a free-standing (112) film of 8 cation layers cut from tetragonal (P42/nmc) HfO2, indexed on a 3.6 × 3.6 × 5.2 Å cell, with 3 × (O replaced by NH) on each face per 36 Å² cell by LDA on r2SCAN+rVV10 geometries (remark: not checked against measurements; sensitive to the arrangement of H) => magnitude of the vacuum potential step across the slab 0.00 eV
freestanding (101)-oriented tetragonal ZrO2 (P42/nmc) thin film with a thickness of 8 cation layers, H2O adsorbed on both surfaces at 4 per 45 Å² each, indexed to lattice parameters 3.6, 3.6 and 5.2 Å by r2SCAN+rVV10 (remark: not checked against measurements; sensitive to the arrangement of H) => magnitude of the vacuum potential step across the slab 0.01 eV, ionisation energy minus that of the adsorbate-free film (taken from the bulk valence band edge, mean of both sides) -1.68 eV